Simulation summary

formula  space group  system  method  remark  result
YNi4Si  Cmmm  r2SCAN structure, axes c < a < b  r2SCAN + SOC + Boltzmann transport with a constant relaxation time  the same calculation in r2SCAN missed its lab check on Hall coefficients for a constant mean free path  ordinary weak-field Hall coefficient at 295 K (negative if electron-like) (field along a) 0.314 ×10⁻¹⁰ m³/C; ordinary weak-field Hall coefficient at 295 K (negative if electron-like) (field along b) 0.205 ×10⁻¹⁰ m³/C; ordinary weak-field Hall coefficient at 295 K (negative if electron-like) (field along c) -0.636 ×10⁻¹⁰ m³/C; ordinary weak-field Hall coefficient at 295 K (negative if electron-like) (averaged over directions) -0.039 ×10⁻¹⁰ m³/C
the reaction AlH* → Al* + H* on Ir(111)  -  -  harmonic transition-state theory on rev-vdW-DF2  this method missed its lab check on barriers; an earlier saddle may be higher  log10 of the forward rate constant in s⁻¹ (200 °C) 11.6; log10 of the forward rate constant in s⁻¹ (300 °C) 11.9; log10 of the forward rate constant in s⁻¹ (400 °C) 12.1; log10 of the backward rate constant in s⁻¹ (300 °C, per site at unit coverages) 11.8
the reaction MoOF* → MoF* + O* on Mo(110) precovered with 8.9 C per nm²  -  1.12 nm² cell  RPBE//rev-vdW-DF2  the layer has a lower arrangement that the search missed; the surface itself rearranges; the layer rearranges into a higher form than its reference, and a lower one may exist; may include a further rebuilding of the surface; the top lies below the separated reactants or products  energy of the transition state less that on the clean surface, both relative to the gas -1.12 eV
gaseous GaMe2(AsH3)  -  name: (arsine)dimethylgallium  B2GP-PLYP-D3(BJ)//ωB97X-D3(BJ)  not checked against measurements  vertical ionization energy 6.14 eV; adiabatic ionization energy 5.20 eV; vertical electron affinity 0.38 eV; adiabatic electron affinity 0.89 eV; anion vertical detachment energy 1.21 eV
interstitial H near the interface of amorphous SiO2 on amorphous InGaZnO4  -  1.9 Å into the amorphous InGaZnO4 from interface 2, bonded to 1 O at charge +1, bonded to 1 Zn at charge -1  DFT-HSE06  one site in one model  net spin moment (charge state +1) 0.00 μB; length of the H atom's shortest bond, to O (charge state +1) 0.992 Å; intrinsic atomic orbital (IAO) charge of the H atom (charge state +1) 0.37 e
Ti-for-Ni substitution at the Σ9 (221)[11̄0] STGB of CsCl-type NiAl  -  substitutional at a Ni site 2.7 Å from the GB plane, one solute per 0.74 nm²  DFT-r2SCAN  not checked against measurements  segregation energy from a substitutional site in bulk NiAl (negative if bound) -0.31 eV
4H-SiC  P6₃mc  germanium substitutional on silicon adjacent to a vacancy on the carbon sublattice (GeSi–VC), 4H polytype, charge -1, spin 1/2, on the hexagonal site of C and the hexagonal site of Si, about C1 symmetry, nucleus: Si with 3 C at 1.88 to 1.91 Å, with the most spin  DD-PBE0 on HSE06 geometries  -  net spin on the atom (in its Voronoi cell) 0.355 electrons
bare a-InGaZnO₄  -  surface In atom (bonded to 4 O, and to N of the adsorbate; 1.0 Å below the adsorbate-free surface's top heavy atom) beside intact adsorbed In(NMe2)3, adsorption density 0.86 nm⁻²  r2SCAN+rVV10  one small patch, and a learned potential made the glass  shortest bond length In-O 1.99 Å; longest bond length In-O 2.41 Å; bond length In-N (to the adsorbate) 2.26 Å
reaction C2H4* → 2 CH2* on Al-terminated θ-CuAl2(001)  -  -  optB88-vdW//rev-vdW-DF2  the same calculation in rev-vdW-DF2 missed its lab check; the surface itself rearranges  activation barrier from the adsorbed reactant 1.67 eV; energy of the transition state relative to the gas-phase reactant 0.43 eV
unsupported (111) nanosheet comprising 4 cationic layers of orthorhombic Pca21-ZrO₂  -  c as the polar axis, unpassivated  r2SCAN+rVV10  not checked against measurements; includes the effect of the field from its faces' net charge  excess stress per face along the cell's 7.17 Å edge (positive if tensile) 3.16 N/m; excess stress per face perpendicular to the cell's 7.17 Å edge (positive if tensile) 2.79 N/m; magnitude of the shear excess stress per face along the cell's 7.17 Å edge 0.38 N/m
gas-phase dissociative ionization e⁻ + SnH(OMe)2 → SnH(OMe)⁺ + OCH3 + 2 e⁻  -  -  B2GP-PLYP-D3(BJ)//ωB97X-D3(BJ)  not checked against measurements  thermochemical threshold energy at 0 K 10.29 eV
F-43m GaAs host with oxygen incorporated at 3.12% of the arsenic lattice positions (6.9×10²⁰ cm⁻³)  -  periodic dopants in charge state q = 0, undoped lattice parameters from r2SCAN, w/o SOC  LAK on r2SCAN geometries  not checked against measurements; its carriers are neither clearly free nor bound  calculated mean energy of the impurity band in the gap (above the valence band edge) 1.07 eV; calculated bottom of the impurity band in the gap (above the valence band edge) 0.40 eV; calculated top of the impurity band in the gap (above the valence band edge) 1.22 eV; filling of the impurity band in the gap 50 %; share on O of the impurity band in the gap 7 %; share on O's neighbors of the impurity band in the gap 36 %